With r2SCAN+rVV10, we obtain for Cu5AlO3S in P-1 a cell volume per atom of 11.9 A^3/atom.
Calculations on Er4MgMn in F-43m with r2SCAN yield a cell volume per atom of 26.9 A^3/atom.
Calculations on Ta3Si in Pnma with r2SCAN yield a ΔHf of -0.49 eV per atom. As measured, Ta3Si (P42/n) has a formation enthalpy of -36.9 kcal/mol (298 K).
Calculations on Mn5PtAs2 in I4/mcm with r2SCAN+rVV10 yield a ΔHf of -0.40 eV per atom.
Calculations on Sc(AsF6)F2 in P212121 with r2SCAN+rVV10 yield a cell volume per atom of 13.9 A^3/atom.
With r2SCAN, we obtain for KNa2Sc2TiSe6 in P31m (remark: the magnetic order is undecided) a magnetic moment per atom of 0.08 μB/atom.
Calculations on CsBi5Fe6O17 in C2 with r2SCAN+rVV10 yield a cell volume per atom of 16.3 A^3/atom.
With r2SCAN+U, we obtain for alpha-Cu2As2O7 a ΔHf of -1.21 eV per atom.
With r2SCAN+U, we obtain for Ni3Fe3O8 in Imma a largest atom-resolved magnetic moment of 3.88 μB, a μ_0M_s of 0.00 T, an unsigned degree of spin polarisation at EF of 100 % and an energetic preference for ferromagnetism over the lowest-lying alternative ordering of -148 meV per magnetic atom.
With PBEsol, we obtain for Ta2CoB2 in P4/mbm an incompressibility of 290 GPa.
Calculations on PtSc2O5 in C2/c (no spin) with r2SCAN yield a cell volume per atom of 11.7 A^3/atom.
With PBEsol, we obtain for V3Mn3C in Fd-3m an incompressibility of 261 GPa.
Calculations on the (21-31) surface of La2Pd12Si7 in P-3 with r2SCAN yield a surface formation energy of 1.28 J/m².
With r2SCAN+U+rVV10, we obtain for MnFeO2(OH) in Pna21 a cell volume per atom of 10.0 A^3/atom.
Calculations on Sr8Mo6O21 in P1 with r2SCAN yield a G of 66 GPa and a Young's modulus E of 171 GPa.
Calculations on CrSi3 in Pnma with r2SCAN yield a ΔHf of 0.05 eV per atom.
Calculations on CaCuSnS2 in P21/m with r2SCAN yield a cell volume per atom of 21.2 A^3/atom.
Calculations on CaRu2O5 in C2/c with r2SCAN yield a theoretical band-gap energy of 0.39 eV.
Calculations on TaMoSe4 in Pmmn with r2SCAN+rVV10 yield a largest atom-resolved magnetic moment of 0.35 μB, a μ_0M_s of 0.00 T and an energetic preference for ferromagnetism over the lowest-lying alternative ordering of -25.9 meV per magnetic atom.
With HSE06, we obtain for InAl4N5 in P21 a magnetic moment per atom of 0.00 μB/atom.
Calculations on Mn3Co2Al3 in P4/mmm with r2SCAN yield a cell volume per atom of 12.5 A^3/atom.
With PET-OMat, harmonic, on a structure that the potential relaxed and DFT didn't, we obtain for La5YGe4 in R3 a lowest Γ-point optical phonon frequency from a machine-learned potential (negative if imaginary) of 43 cm-1, a highest Γ-point phonon frequency without LO-TO splitting (machine-learning potential) of 164 cm-1, a phonon ω_min over cell-doubling q (ML potential, < 0 if imaginary) of 25 cm-1, a frequency of the most unstable phonon mode with a machine-learned interatomic potential (negative, or 0 if all modes are stable) of 0 cm-1, a maximum phonon frequency (machine-learning potential) of 165 cm-1 and an average phonon frequency from a machine-learning interatomic potential of 104 cm-1.
With r2SCAN+U, we obtain for Sr3NiO4 in C2/m (NM calculation) a mass density of 5.39 g/cc.
With r2SCAN, we obtain for Li6Mn2ON2S in Pc a theoretical band-gap energy of 0.63 eV.